{"formula": "reaction TiCpNCl2* → TiNCl2* + (Cp)* on N/Ti-terminated TiN(100)", "xc": "harmonic transition-state theory on rev-vdW-DF2", "remark": "this method missed its lab check on barriers", "log10 of the rate constant of the forward reaction in s⁻¹ at 200 °C": -6.0, "log10 of the rate constant of the forward reaction in s⁻¹ at 300 °C": -2.7, "log10 of the rate constant of the forward reaction in s⁻¹ at 400 °C": -0.5, "log10 kb (s⁻¹ per site, unit coverages) at 300 °C": -4.3}
{"formula": "cyclo[CH(SiCl)CHCHCHCH]* → Cp(ads) + SiCl* on the Ni/Si-terminated (111) surface of NiSi", "xc": "harmonic transition-state theory on r²SCAN+rVV10//rev-vdW-DF2", "remark": "the same calculation in rev-vdW-DF2 missed its lab check on barriers; the saddle has no imaginary mode on a rigid slab", "log10 of the rate constant of the forward reaction in s⁻¹ at 200 °C": 5.9, "log10 of the rate constant of the forward reaction in s⁻¹ at 300 °C": 7.1, "log10 of the rate constant of the forward reaction in s⁻¹ at 400 °C": 8.0, "log10 kb (s⁻¹ per site, unit coverages) at 300 °C": -2.1}
{"formula": "the reaction cyclo[CH2CH2CH2CH2CH]* → cyclo[CH2CH2CH2CHCH]* + H* on Mo(110)", "xc": "harmonic transition-state theory on optB88-vdW//rev-vdW-DF2", "remark": "the same calculation in rev-vdW-DF2 missed its lab check on barriers", "log10 of the rate constant of the forward reaction in s⁻¹ at 200 °C": 11.5, "log10 of the rate constant of the forward reaction in s⁻¹ at 300 °C": 11.7, "log10 of the rate constant of the forward reaction in s⁻¹ at 400 °C": 11.9, "log10 kb (s⁻¹ per site, unit coverages) at 300 °C": 5.6}
{"formula": "dissociation of adsorbed Al(C₂H₅)Br into adsorbed Al(C₂H₅) and Br on the Al/Sc-terminated Al₃Sc(111) surface", "xc": "harmonic transition-state theory on optB88-vdW//rev-vdW-DF2", "remark": "the same calculation in rev-vdW-DF2 missed its lab check on barriers", "log10 of the rate constant of the forward reaction in s⁻¹ at 200 °C": 11.4, "log10 of the rate constant of the forward reaction in s⁻¹ at 300 °C": 11.6, "log10 of the rate constant of the forward reaction in s⁻¹ at 400 °C": 11.8, "log10 kb (s⁻¹ per site, unit coverages) at 300 °C": 11.3}
{"formula": "surface step NH₃* + Cl* → NH₂* + HCl* on the (111) face of iridium", "xc": "harmonic transition-state theory on RPBE//rev-vdW-DF2", "log10 of the site-normalized forward rate constant in s⁻¹ at unit coverages, 200 °C": -5.6, "log10 of the site-normalized forward rate constant in s⁻¹ at unit coverages, 300 °C": -2.5, "log10 of the site-normalized forward rate constant in s⁻¹ at unit coverages, 400 °C": -0.3, "log10 kb (s⁻¹ per site, unit coverages) at 300 °C": 8.1}
{"formula": "elementary step CH₃CH* + * → CH₂CH* + H* on Rh(111)", "xc": "harmonic transition-state theory on rev-vdW-DF2", "remark": "this method missed its lab check on barriers", "log10 of the rate constant of the forward reaction in s⁻¹ at 200 °C": 7.9, "log10 of the rate constant of the forward reaction in s⁻¹ at 300 °C": 8.8, "log10 of the rate constant of the forward reaction in s⁻¹ at 400 °C": 9.4, "log10 kb (s⁻¹ per site, unit coverages) at 300 °C": 7.7}
{"formula": "reaction Ru(MeCp)* → Ru* + (MeCp)* on Ru(0001)", "xc": "harmonic transition-state theory on rev-vdW-DF2", "remark": "this method missed its lab check on barriers; DFT didn't follow the whole path", "log10 of the rate constant of the forward reaction in s⁻¹ at 200 °C": 4.8, "log10 of the rate constant of the forward reaction in s⁻¹ at 300 °C": 6.0, "log10 of the rate constant of the forward reaction in s⁻¹ at 400 °C": 6.8, "log10 kb (s⁻¹ per site, unit coverages) at 300 °C": 6.4}
{"formula": "the reaction SiH2I* → SiHI* + H* on Mo/Si-terminated tetragonal MoSi2(110)", "xc": "harmonic transition-state theory on optB88-vdW//rev-vdW-DF2", "remark": "the same calculation in rev-vdW-DF2 missed its lab check on barriers", "log10 of the rate constant of the forward reaction in s⁻¹ at 200 °C": 10.0, "log10 of the rate constant of the forward reaction in s⁻¹ at 300 °C": 10.6, "log10 of the rate constant of the forward reaction in s⁻¹ at 400 °C": 10.9, "log10 kb (s⁻¹ per site, unit coverages) at 300 °C": 11.5}
{"formula": "the reaction MoO2(NH2)Br2* → MoO2(NH2)Br* + Br* on Mo/N-terminated β-Mo2N(001)", "xc": "harmonic transition-state theory on r²SCAN+rVV10//rev-vdW-DF2", "remark": "the same calculation in rev-vdW-DF2 missed its lab check on barriers", "log10 of the rate constant of the forward reaction in s⁻¹ at 200 °C": 11.3, "log10 of the rate constant of the forward reaction in s⁻¹ at 300 °C": 11.5, "log10 of the rate constant of the forward reaction in s⁻¹ at 400 °C": 11.6, "log10 kb (s⁻¹ per site, unit coverages) at 300 °C": -0.3}
{"formula": "reaction (MeCp)* → cyclo[C(CH2)CHCHCHCH]* + H* on Si-terminated PtSi(011) (axes b < a < c)", "xc": "harmonic transition-state theory on optB88-vdW//rev-vdW-DF2", "remark": "the same calculation in rev-vdW-DF2 missed its lab check on barriers; the barrier may be too low, as DFT didn't follow the whole path", "log10 of the rate constant of the forward reaction in s⁻¹ at 200 °C": 6.0, "log10 of the rate constant of the forward reaction in s⁻¹ at 300 °C": 7.3, "log10 of the rate constant of the forward reaction in s⁻¹ at 400 °C": 8.3, "log10 kb (s⁻¹ per site, unit coverages) at 300 °C": 0.6}
{"formula": "dissociation of adsorbed AlI₃ into AlI₂* and I* on Al-terminated Al₃Ta(110)", "xc": "harmonic transition-state theory on rev-vdW-DF2", "remark": "this method missed its lab check on barriers", "log10 of the rate constant of the forward reaction in s⁻¹ at 200 °C": 8.7, "log10 of the rate constant of the forward reaction in s⁻¹ at 300 °C": 9.4, "log10 of the rate constant of the forward reaction in s⁻¹ at 400 °C": 9.8, "log10 kb (s⁻¹ per site, unit coverages) at 300 °C": 11.4, "log10 of the reaction probability per incident gas molecule at 300 °C": 0.0}
{"formula": "the reaction CpH* → (Cp)* + H* on Al/Ir-terminated IrAl(110)", "xc": "harmonic transition-state theory on rev-vdW-DF2", "remark": "this method missed its lab check on barriers", "log10 of the rate constant of the forward reaction in s⁻¹ at 200 °C": 3.8, "log10 of the rate constant of the forward reaction in s⁻¹ at 300 °C": 5.5, "log10 of the rate constant of the forward reaction in s⁻¹ at 400 °C": 6.6, "log10 kb (s⁻¹ per site, unit coverages) at 300 °C": 4.6, "log10 of the reaction probability per incident gas molecule at 300 °C": 0.0}